Computed values

formula & system & method & remark & ⁶⁷Zn quadrupolar coupling constant C_Q [MHz] \\
\hline
a-InGaZnO4 (cooling rate 3 K/ps) & Zn atom (bonded to 4 O; 3.38 Å from the defect) at interstitial H (charge -1; as H on metal; nearest metals Zn at 1.6 Å, Zn at 1.8 Å, Ga at 3.0 Å, Zn at 3.4 Å and Zn at 3.4 Å) & LAK on r2SCAN geometries & such values missed their lab check; a learned potential made the glass; usually not the lowest form at this charge; includes a lasting rearrangement of the glass & 29.2 \\